| Crystal | Symmetry | Method | Total magnetic moment per atom [μ_B/atom] |
|---|---|---|---|
| LiVSi2O6 | No. 60 | r2SCAN+U | 0.0 |
| Na2GaAlS4 | No. 7 | DFT-PBE | 0.0 |